- bixbyite-type Bi2O3: HSE calculated energy band gap 2.72 eV [experiment: Bi2O3 (phase not stated): band gap 2.8 eV (300 K, direct)]